HSE06+D3(BJ) gives trigonal Sn3ZrS7Se in P3m1, #156 (+2.25% shear, axes [11-20] and [1-100]) a theoretical direct gap E_g,dir of 1.712 eV, an E(ε) − E(0) of 1.891 meV atom⁻¹ and a tangential stress of 1.223 GPa.
LDA+SOC predicts that monoclinic ordered TiSi0.5Ge0.5 in P2/m, #10 (remark: doubtful: it includes the strain energy of another functional's geometry) has a ΔH_f of -0.6 eV per atom.
r²SCAN predicts that hexagonal ordered Ti2Ga0.5Al0.5N in P-6m2, #187 has a volume of 13 Å^3/atom.
r²SCAN predicts that trigonal Sc2LaNO2 in P-3m1, #164 has a unit-cell edge length a of 3.237 Å, a c-axis length of 8.533 Å, a crystal density of 5.895 g/cm^3 and a mean nearest-neighbor separation of 2.275 Å.